Q: What does r²SCAN give for a nitrogen interstitial paired with a hydrogen interstitial in baddeleyite-type HfO2 (N↑ − N↓ equivalent to 0 μB at q = +2 and 1 μB at q = +1, higher-lying local minimum at q = +1) (remark: one charge is never the lowest (negative U); this method missed its lab check)?
A: The trap level Et − Ev (2+/1+) is 1.41 eV and the trap depth Ec − Et (2+/1+) is 3.17 eV.

Task: estimate the dielectric-dependent range-separated hybrid r2SCAN result for freestanding 1T-PtSe2 monolayer with one Bi adatom (remark: such values missed their lab check).
Answer: trap level Et − Ev (1+/0) 0.77 eV, trap depth Ec − Et (1+/0) 1.70 eV, vacuum-aligned ε(+1/0) -5.67 eV, trap level Et − Ev (0/1-) 1.50 eV, trap depth Ec − Et (0/1-) 0.97 eV and vacuum-aligned ε(0/-1) -4.94 eV

Task: estimate the r2SCAN+rVV10+SOC result for Zn on Sn's site in free-standing monolayer 1T-SnSe2 (remark: such values missed their lab check).
Answer: trap level Et − Ev (0/2-) 1.16 eV, trap depth Ec − Et (0/2-) -0.08 eV and vacuum-aligned ε(0/-2) -5.13 eV

Q: What does r2SCAN with HSE06 band edges give for substitutional chlorine in diamond cubic Si (remark: a charge may not be stable)?
A: The trap level Et − Ev (2+/1+) is 0.21 eV and the trap depth Ec − Et (2+/1+) is 0.93 eV.

Task: estimate the HSE06 result for a chlorine interstitial in LiNbO3-type LiTaO3 (remark: a lower state may be missing; the host's gap is unsure; the guest may have taken a host atom's site; this method missed its lab check).
Answer: trap level Et − Ev (3+/1+) 1.91 eV, trap depth Ec − Et (3+/1+) 3.58 eV, trap level Et − Ev (1+/1-) 2.72 eV and trap depth Ec − Et (1+/1-) 2.77 eV

Q: What does HSE06 give for aluminum at the lead position in tetragonal PbTiO3 (remark: the host's gap is unsure; not checked against measurements)?
A: The trap level Et − Ev (1+/0) is 2.79 eV and the trap depth Ec − Et (1+/0) is 0.35 eV.

Task: estimate the HSE06 result for N on O's site in amorphous In-Zn oxide (In:Zn = 1:5) (at an O site originally bonded to Zn at 1.96 Å, Zn at 1.98 Å, Zn at 2.00 Å, In at 2.23 Å) (remark: a learned potential made the glass; not checked against measurements, and a related check on crystals missed; one site in one model).
Answer: trap level Et − Ev (1+/1-) 1.20 eV

Q: What does r²SCAN give for interstitial Rh in 4H-SiC (space group P63mc) (net spin 2 μB at charge +1 and 1 μB at charge 0, in a metastable form at charge 0) (remark: the spin is unsure; this method missed its lab check)?
A: The trap level Et − Ev (1+/0) is 0.93 eV and the trap depth Ec − Et (1+/0) is 1.68 eV.

Q: What does HSE06 give for zinc at the cerium position in ceria (CeO2) (space group Fm-3m) (remark: r2SCAN misplaces the host's 4f levels; the host's gap may be too narrow)?
A: The trap level Et − Ev (0/2-) is 1.79 eV and the trap depth Ec − Et (0/2-) is 1.84 eV.

Task: estimate the r2SCAN+rVV10 with HSE06 band edges result for interstitial Pd in h-BN (space group P63/mmc) (remark: a lower state may be missing; less sure for a partly filled d or f shell; a charge may not be stable; an unsure finite-size correction; the host's gap may be too narrow).
Answer: trap level Et − Ev (2+/1+) 0.27 eV and trap depth Ec − Et (2+/1+) 5.24 eV

Task: estimate the r²SCAN result for iridium at the silicon position in β-Si3N4 (space group P6_3/m) (net magnetization 2 μB (q = -1), 1 μB (q = -2)) (remark: the spin is unsure; this method missed its lab check).
Answer: trap level Et − Ev (1-/2-) 3.38 eV and trap depth Ec − Et (1-/2-) 1.61 eV

Task: estimate the r2SCAN with HSE06 band edges result for interstitial Pd in rutile SnO2 (space group P42/mnm) (remark: a lower state may be missing; less sure for a partly filled d or f shell; an unsure finite-size correction; the host's gap may be too narrow).
Answer: trap level Et − Ev (4+/3+) 0.70 eV, trap depth Ec − Et (4+/3+) 2.15 eV, trap level Et − Ev (3+/2+) 1.41 eV and trap depth Ec − Et (3+/2+) 1.44 eV